slab of Si(110) whose top-layer atoms are each capped with one H, etch step Cl2(g) → Cl (on a further H) + Cl (on the site's own Si and its neighbour Si), with the surface's Si-Si (the named bond) and Si-H parted, which frees HCl (the first reaction of Cl2 near the Si-Si chain bond of (*Si)(*SiH)SiCl2; once the site has reacted with 1 HCl), cell area 1.25 nm² by transition-state theory on rev-vdW-DF2//r²SCAN+rVV10 (remark: r2SCAN+rVV10 missed its lab check on barriers; another bond may react more easily) => base-10 logarithm of the reaction rate in s⁻¹ per unoccupied site, starting from the gaseous reactant at 1 Torr and 25 °C 1.1, base-10 logarithm of the reaction rate in s⁻¹ per unoccupied site, starting from the gaseous reactant at 1 Torr and 250 °C 1.8, base-10 logarithm of the reaction rate in s⁻¹ per unoccupied site, starting from the gaseous reactant at 1 Torr and 600 °C 2.3, log10 of the rate constant in s⁻¹ for reaction from the adsorbed state at 25 °C 6.9, log10 of the rate constant in s⁻¹ for reaction from the adsorbed state at 250 °C 9.1, log10 of the rate constant in s⁻¹ for reaction from the adsorbed state at 600 °C 10.3